PBEsol on HSE06 geometries run on bixbyite diindium trioxide, nearest-neighbor Al_In–Mo_In pair, charge +1, spin 1, on the In site with 6 O at a mean 2.18 Å and the In site with 6 O at a mean 2.19 Å, about C1 symmetry, nucleus: Mo with 6 O at 2.01 to 2.17 Å, part of the defect and with the most spin (remark: transition-metal guests' couplings missed their lab check; not a gapped ground state in this method; the orbital term is left out, and may be large) finished: ⁹⁵Mo Fermi-contact hyperfine constant = 45.9 MHz, anisotropic ⁹⁵Mo hyperfine constant b (A∥ = a + 2b) = -9.20 MHz